## aqueous Al–N cleavage intermediate of Al(OH)F(H2O)-NHAl(OH)2(H2O) (cluster model for AlN) with HF as the attacking reagent, 3 further explicit waters, etchant at 1 mol/L, a path on which the metal first binds the new group; at this point: with the bond whole and a new group other than water on the metal
ωB97M-V/SMD//B3LYP-D4 results
Al-N Wiberg bond order (bond to the leaving group): 0.39
intrinsic atomic orbital charge on the central Al: 1.50 e
intrinsic atomic orbital charge on the leaving N: -1.05 e